Simulation summary

| Compound | Symmetry | Method | Result | experimental value |
|---|---|---|---|---|
| Cr5Li3O8 | Pm | r²SCAN+U | theoretical density 4.42 g cm⁻³; E_compound − E_competing phases 188 meV atom⁻¹ | - |
| NiCo2O4 | P4122 | r²SCAN+U | theoretical density 5.90 g cm⁻³; E_compound − E_competing phases 36 meV atom⁻¹ | NiCo2O4 (spinel, Fd-3m): density 6.015 g/cm³ (X-ray density) |
| BaMg2 | P63/mmc | r2SCAN | theoretical density 3.03 g cm⁻³; E_compound − E_competing phases -26 meV atom⁻¹; cohesive energy of the solid 1.92 eV per atom; total DOS at the Fermi energy 0.82 per eV per atom | - |
| CsAsCl4 | P-1 | r²SCAN+rVV10 | theoretical density 3.18 g cm⁻³; E_compound − E_competing phases 95 meV atom⁻¹; cohesive energy of the solid 2.87 eV per atom | - |
| RbCuBr4 | P21/c | r²SCAN+rVV10 | theoretical density 4.19 g cm⁻³; E_compound − E_competing phases 52 meV atom⁻¹; cohesive energy of the solid 2.67 eV per atom | - |
| Cd3IrK | Pm-3m | PBE | theoretical density 6.39 g cm⁻³; E_compound − E_competing phases 56 meV atom⁻¹; cohesive energy of the solid 2.11 eV per atom; total DOS at the Fermi energy 0.29 per eV per atom | - |
| RhAsTe | Pmn2_1 | r2SCAN | theoretical density 8.20 g cm⁻³; E_compound − E_competing phases 25 meV atom⁻¹; cohesive energy of the solid 4.06 eV per atom; total DOS at the Fermi energy 0.08 per eV per atom | RhAsTe (pyrite type, Pa-3): density 8.66 g/cm³ (298 K, X-ray density) |
| Ni2ZrMgSb2 | I-42d | r2SCAN | theoretical density 7.05 g cm⁻³; E_compound − E_competing phases -81 meV atom⁻¹; cohesive energy of the solid 4.32 eV per atom | - |
| sodium phosphate monobasic | Fdd2 | r²SCAN+rVV10 | theoretical density 2.60 g cm⁻³; E_compound − E_competing phases -7 meV atom⁻¹; cohesive energy of the solid 4.55 eV per atom | NaH2PO4 (P21/c): density 2.36 g/cm³ |
| Be9Cu8Zr2 | R-3m | r2SCAN | theoretical density 6.18 g cm⁻³; E_compound − E_competing phases -3 meV atom⁻¹; cohesive energy of the solid 4.24 eV per atom; total DOS at the Fermi energy 0.28 per eV per atom | - |
| Ba(OH)2·H2O | Pmc21 | PBE | theoretical density 3.47 g cm⁻³; cohesive energy of the solid 4.02 eV per atom | Ba(OH)2(H2O) (phase not stated): density 3.743 g/cm³ (powder, relative density) |
| CoLa | P6_3/mmc | r2SCAN | theoretical density 7.02 g cm⁻³; E_compound − E_competing phases -28 meV atom⁻¹; cohesive energy of the solid 4.40 eV per atom; total DOS at the Fermi energy 0.49 per eV per atom | - |